| formula | system | functional | remark | initial-state Zn 1s binding-energy shift (relative to its element's mean in the defect-free film) [eV] | initial-state Zn 1s binding-energy shift (relative to the same atom without the defect) [eV] |
|---|---|---|---|---|---|
| amorphous InGaZnO4 of low density (5.53 g/cm³) | Zn atom (bonded to 4 O; 3.84 Å from the defect) at an O vacancy (charge +2; the missing O was bonded to 1 In and 3 Zn; nearest metals Zn at 2.1 Å, In at 2.2 Å, Zn at 2.7 Å, Zn at 2.8 Å and Ga at 3.3 Å) | r2SCAN meta-GGA | not checked against measurements; a learned potential made the glass; without the cell's charged background, about 0.2 eV higher per unit of positive charge; with the core hole its sign may differ | 0.01 | 0.08 |